DFT results

crystal; space group; system; functional; result
Sn2Ge2SeS2Te; #6; +0.8% uniaxial deformation along [001]; rev-vdW-DF2; "longest distance from Te to its first shell of neighbours 2.923 Å; mean transverse strain -0.148 %"
Sn8S2Se3Te3; #25; (010) in-plane biaxial strain of +1%; DFT-PBE; "longest distance from Te to its first shell of neighbours 3.425 Å; strain normal to the (010) plane -0.633 %"
Sn2Te3S; #8; (010) in-plane biaxial strain of +3%; r²SCAN+D3(BJ); "longest distance from Te to its first shell of neighbours 3.902 Å; strain normal to the (010) plane -2.183 %"
BiSbTe3; #10; +3% uniaxial deformation along [010]; PBE+D3(BJ); "longest distance from Te to its first shell of neighbours 3.225 Å; mean transverse strain -1.012 %"
Mg2Cd4ZnHgTe8; #44; (001) in-plane biaxial strain of -1%; DFT-PBE; "longest distance from Te to its first shell of neighbours 2.868 Å; strain normal to the (001) plane 1.267 %"
In4TeSeS2; #6; (001) in-plane biaxial strain of -0.75%; DFT-PBEsol; "longest distance from Te to its first shell of neighbours 2.882 Å; strain normal to the (001) plane 0.347 %"
Sb2As2Se3Te3; Pm; -2.4% uniaxial strain along [100]; PBE+D3(BJ); "longest distance from Te to its first shell of neighbours 3.216 Å; mean transverse strain 1.188 %"
VPtTe4; P2/m; +0.75% uniaxial strain along [001]; PBE+D3(BJ); "longest distance from Te to its first shell of neighbours 2.745 Å; mean transverse strain -0.300 %"
tungsten molybdenum telluride WMo3Te8; #25; -1% uniaxial deformation along [001]; rev-vdW-DF2; "longest distance from Te to its first shell of neighbours 2.736 Å; mean transverse strain 0.205 %"
Pb2Sn4Se3Te3; #10; (001) in-plane biaxial strain of -1.2%; DFT-PBEsol; "longest distance from Te to its first shell of neighbours 3.174 Å; strain normal to the (001) plane 1.259 %"
BaNiSTe; #25; pressure: 1 GPa; DFT-PBEsol; "longest distance from Te to its first shell of neighbours 2.522 Å; change in volume -1.838 %"
WV3SeTe7; Pm; +0.5% biaxial strain in the (001) plane; r²SCAN+rVV10; "longest distance from Te to its first shell of neighbours 2.837 Å; strain normal to the (001) plane -0.315 %"